Q: What does PBEsol ΔSCF on r2SCAN+rVV10 geometries give for a surface Ru atom (bonded to H, 6 Al and 4 Ru; 0.1 Å above the adsorbate-free surface's top heavy atom; one of 2 alike) beside intact adsorbed SiMe3(NHSiMe3) on clean (110) surface of RuAl (coverage 1.00 per nm²) (remark: its lab check passed, but had no case like this; at best metastable, as a reacted form is lower)?
A: The ΔEB(Ru 3d5/2) relative to the substrate line is -0.05 eV.